Simulation summary

Compound	Symmetry	Case	Method	Mean NN distance [Å]	z_max − z_min of the slab's atomic positions [Å]	Shortest interatomic distance d_min [Å]
tetragonal MnFe₄PtNi₄ (110) surface	P4mm, tetragonal	7.2 Å film	GGA-PBEsol	2.445	6.193	2.395
trigonal In₅AlAs₆ (10-10) surface	P31m, trigonal	6.4 Å film	HSE	2.571	4.795	2.495